Calculated properties

Formula  Theory  Remark  Result
ferroelectric orthorhombic HfO₂ (100) covered by monoclinic InTaO₄ (010)  r2SCAN+rVV10  -  work of interfacial separation 2.67 J/m2; minimum distance across the interface d_min 2.14 Å; interfacial dipole shift -0.809 eV
triclinic Ca₂V₂O₇ (001) covered by trigonal Ta₂C (101̄0)  r2SCAN+rVV10  this method failed a lab check: work of separation  work of interfacial separation 2.42 J/m2
orthorhombic Ta₃N₅ (001) covered by tetragonal Nb₅Si₃ (101)  r2SCAN+rVV10  this method failed a lab check: work of separation  work of interfacial separation 3.26 J/m2
P63/mmc Zr2InN(0001) on P63/mmc Pt2B(0001)  r2SCAN+rVV10  -  work of interfacial separation 5.18 J/m2; minimum distance across the interface d_min 2.63 Å; V_CPD -0.844 eV